Within DFT (PBE), CaMgH4 (P21/m) (-2.25% biaxial strain in the (010) plane, other dimensions held) (remark: without LO-TO splitting) is found to have a top zone-centre optical mode of 1422 cm-1.
RbPb2I5 (I4/mcm) was studied in PET-MAD-S 1.6 (machine-learned potential) (remark: without LO-TO splitting), where its top zone-centre optical mode equals 116 cm-1.
Within MACE-MPA-0 (machine-learned potential), sinoite (disilicon dinitride oxide) (+3% biaxial strain in the (001) plane, other dimensions held) (remark: without LO-TO splitting) is found to have a top zone-centre optical mode of 956 cm-1.
Within SevenNet-l3i5 (machine-learned potential), Mg3CdNi2Te6 (Pm) (remark: without LO-TO splitting) is found to have a top zone-centre optical mode of 269 cm-1.